Simulation summary

* orthorhombic RuZr2N [Immm]: rSCAN D(E) averaged from about 0.2 eV below to about 0.2 eV above EF 0.918 states/eV per atom, mean magnitude of the group velocity on the Fermi surface 2.635 10⁵ m/s
* Y5P4Sb [R-3m]: r2SCAN D(E) averaged from about 0.2 eV below to about 0.2 eV above EF 0.136 states/eV per atom
* orthorhombic MoCoNi2Si5 [Imm2], under biaxial strain of +2% in the (100) plane: HLE17 D(E) averaged from about 0.2 eV below to about 0.2 eV above EF 0.562 states/eV per atom
* trigonal Hf3STe5 [P3m1]: HSE06+D3(BJ) D(E) averaged from about 0.2 eV below to about 0.2 eV above EF 0.137 states/eV per atom